Simulation summary

Sr2IrGa2 (space group C2/m) by DFT (PBEsol) → E_form -0.46 eV per atom